Simulation summary

[r²SCAN molecular dynamics] amorphous HfO2 with 6.7 OH per nm², then modified (added HCl: 5.0 per nm²), recoil ejection of HfCl2 from the surface, single-trajectory MD, 7.127 eV recoil of the whole HfCl2 group along the outward surface normal, 4 Hf-O and 1 Hf-Cl bonds to the surface, Hf 1.85 Å below the highest atom, 1.19 nm² cell, 0 K, departing fragment including ligands taken along by the kicked atoms and excluding any that broke off (remark: may be off, as the trajectory didn't conserve energy well; a learned potential made the glass): force opposing the fragment's departure at 23.8 fs = 5.26 eV/Å, force opposing the fragment's departure at 52.3 fs = 4.37 eV/Å, force opposing the fragment's departure at 94.3 fs = 2.41 eV/Å, force opposing the fragment's departure at 158.8 fs = -0.03 eV/Å, force opposing the fragment's departure at 229.3 fs = 0.85 eV/Å, force opposing the fragment's departure at 307.3 fs = 0.20 eV/Å
[r²SCAN molecular dynamics] slab of Si(100)-(2×1) with each dimer atom capped by one H and 1.7 caps per nm² subsequently exchanged for Br, recoil ejection of SiBr from the surface, kick along the outward normal to the group SiBr as a whole, which has 3 Si-Si bonds to the surface and whose Si lies 2.08 Å below the highest atom, 1.18 nm² cell at 0 K, one trajectory after a recoil of 19.06 eV, the departing fragment being the kicked atoms with any ligands that hung on them, less any that have broken away: force opposing the fragment's departure at 72.09 fs = 1.66 eV/Å, force opposing the fragment's departure at 85.89 fs = 1.34 eV/Å, force opposing the fragment's departure at 98.18 fs = 1.10 eV/Å
[r²SCAN molecular dynamics] a-SiO2 with F (reconstructed), recoil ejection of SiF from the surface, E_recoil = 23.14 eV applied to SiF as a whole along the outward surface normal, 3 Si-O surface bonds, Si 1.22 Å below the topmost atom, 1.45 nm² cell, 0 K, single trajectory, desorbing fragment = kicked atoms and any ligands dragged along, minus those lost (remark: a learned potential made the glass): force opposing the fragment's departure at 5.57 fs = 9.05 eV/Å, force opposing the fragment's departure at 11.29 fs = 10.72 eV/Å, force opposing the fragment's departure at 18.46 fs = 7.29 eV/Å, force opposing the fragment's departure at 26.48 fs = 6.02 eV/Å, force opposing the fragment's departure at 37.3 fs = 5.37 eV/Å, force opposing the fragment's departure at 50.9 fs = 2.90 eV/Å
[r²SCAN molecular dynamics] rearranged form of bare monoclinic ZrO2(001), recoil ejection of Zr from the surface, kick along the outward normal to the Zr atom, which has 5 Zr-O bonds to the surface and lies 0.92 Å below the highest atom, 1.07 nm² cell at 0 K, one trajectory after a recoil of 12.57 eV, the departing fragment being the kicked atoms with any ligands that hung on them, less any that have broken away (remark: may be off, as the trajectory didn't conserve energy well): force opposing the fragment's departure at 110.25 fs = 2.88 eV/Å, force opposing the fragment's departure at 140.15 fs = 4.45 eV/Å, force opposing the fragment's departure at 174.64 fs = 2.42 eV/Å, force opposing the fragment's departure at 220.82 fs = 1.86 eV/Å
[r²SCAN molecular dynamics] bare a-InGaZnO4 modified by 2:1 F-for-O replacement (7.7/nm²), recoil ejection of InF from the surface, kick along the outward normal to the group InF as a whole with ligands that it shared with its neighbours, which has 2 In-O, 3 In-F and 1 F-Zn bonds to the surface and whose In lies 1.78 Å below the highest atom, 1.16 nm² cell at 0 K, one trajectory after a recoil of 9.486 eV, the departing fragment being the kicked atoms with any ligands that hung on them, less any that have broken away (remark: may be off, as the trajectory didn't conserve energy well; a learned potential made the glass): force opposing the fragment's departure at 15.22 fs = 4.19 eV/Å, force opposing the fragment's departure at 31.8 fs = 2.85 eV/Å, force opposing the fragment's departure at 48.55 fs = 2.44 eV/Å, force opposing the fragment's departure at 66.69 fs = 2.77 eV/Å, force opposing the fragment's departure at 90.94 fs = 2.41 eV/Å, force opposing the fragment's departure at 121.6 fs = 0.43 eV/Å